DFT results

WTe₂, point defect Bi_W in a sheet, under -0.75% of biaxial strain in its plane, 25% Bi; DFT (PBE); electron work function: 4.4 eV
(001) Rh₃Te₄ surface (space group No. 12), 11.9 Å film; DFT (PBEsol); electron work function: 4.8 eV